Cs₅AsSe₄Cl₂ in #38
functional: r²SCAN+rVV10
occupied Se 4p band center relative to the valence band maximum: -1.19 eV
3p orbital population per Cl atom (occupied states): 5.8
occupied Cl 3p band center relative to the valence band maximum: -2.36 eV

Ag₂PbSeS in #108
functional: r²SCAN+rVV10
occupied Se 4p band center relative to the valence band maximum: -2.46 eV
3p orbital population per S atom (occupied states): 4.9
occupied S 3p band center relative to the valence band maximum: -3.15 eV